Calculated properties

## (112̄0) FeCuSb surface (R3m), 8.1-Å-thick slab
r²SCAN results
mean nearest-neighbor separation: 2.510 Å
distance between the top and bottom atomic planes of the slab: 6.715 Å
shortest interatomic contact: 2.422 Å

## (1 1 0) Ga₂MgCa surface (Fm3̄m), 7.3-Å-thick slab
LDA results
work function Φ: 3.52 eV

## (1 0 0) Cu₂NiSi surface (I4̄m2), 5.4-Å-thick slab
r²SCAN+rVV10 results
calculated bandgap: 0.00 eV

## Pd₂SrS₄ (P2₁/m)
HSE06 results
calculated width of the largest electronic gap close to E_F: 1.737 eV
calculated E_gap (HOMO-LUMO): 1.737 eV

## (0 0 1) HfGe surface (Fm3̄m), 16.1-Å-thick slab
PBEsol results
work function Φ: 4.42 eV

## La2Pd3IrSn4 (C222), Ni substituting for Pd (4-fold site), 1 in 9
GAM results
remark: doubtful: it includes the strain energy of another functional's geometry
energy of substitution: 0.61 eV

## LaNa₂SbTe₄ (P2/m)
PBEsol results
remark: doubtful
electron effective mass: 0.23 mₑ

## Ba2InPbP (P21/m)
WC results
electronic DOS in a window of about ±0.2 eV centered on the Fermi energy: 0.172 states/eV per atom

## (1 0 1) PtCo surface (I4₁/amd), 10.0-Å-thick slab
PBEsol results
magnetization M: 1.18 μB per atom

## (1 1 0) Cu₃CoSc₄ surface (P4/mmm), 11.2-Å-thick slab
HISS results
magnetization M: 0.04 μB per atom

## wurtzite BeO (P63mc), H substituting for O, 1 in 36
HSE06 results
remark: doubtful: it includes the strain energy of another functional's geometry
energy of substitution: 9.36 eV

## InHf₄C₂As (P6̄m2), neutral indium self-interstitial, 32-atom simulation cell
HSE06 results
electronic DOS in a window of about ±0.4 eV centered on the Fermi energy: 0.189 states/eV per atom

## Fr2NaAlCl6 (Fm-3m), Pb substituting for Na, 1 in 4
HISS results
calculated width of the largest electronic gap close to E_F: 5.440 eV
calculated E_gap (HOMO-LUMO): 0.000 eV
M_tot per cell: 1 μB
highest spin moment of any atom: 0.329 μB

## (1 1 0) Al₂AgNi surface (P4/mmm), 10.2-Å-thick slab
TM results
remark: doubtful: it includes the strain energy of another functional's geometry
surface energy σ: 1.63 J/m^2

## Sb2Te2O7 (C2/m)
HSE06 results
volume: 17.2 A^3/atom

## ordered Hf₀.₅Zr₀.₅V₂ (F4̄3m), neutral vacant vanadium site, 24-atom cell, chemical potentials of the pure elements
HSE06 results
remark: doubtful: it includes the strain energy of another functional's geometry
E_f: 1.78 eV

## ordered Zr₀.₅Ti₁.₅Ru (P4/mmm), magnesium incorporated on the titanium sublattice (13-fold site), 1-in-12 replacement
HSE06 results
remark: doubtful: it includes the strain energy of another functional's geometry
energy of substitution: 0.71 eV

## Bi₄Cd₃SrK₄ (I4̄2m)
r²SCAN results
volume: 36.5 A^3/atom

## FeHf₄Si (P4/mcc)
GAM results
remark: doubtful: it includes the strain energy of another functional's geometry
formation enthalpy: -0.37 eV/atom

## (0 1 0) AlIn₂Sb₃ surface (Pmmn), 11.7-Å-thick slab
r²SCAN-L results
remark: doubtful
electronic DOS in a window of about ±0.2 eV centered on the Fermi energy: 0.336 states/eV per atom

## YSi₃ (I4/mmm), titanium incorporated on the yttrium sublattice (site 2 of 2), x_Ti = 25%
LDA results
electronic DOS in a window of about ±0.4 eV centered on the Fermi energy: 0.453 states/eV per atom

## (112̄0) Ni₂Pt₇ surface (P3̄1m), 9.4-Å-thick slab
r²SCAN+rVV10 results
electronic DOS in a window of about ±0.2 eV centered on the Fermi energy: 0.908 states/eV per atom
spin polarization around the Fermi energy: -23.99 %
highest spin moment of any atom: 1.297 μB

## ZrRb₂Cl₄Br₂ (C2/m)
HSE06 results
remark: doubtful
electron effective mass: 2.17 mₑ

## CaPS₃ (R3̄), freestanding sheet, 3 ML
HISS results
electron effective mass: 0.57 mₑ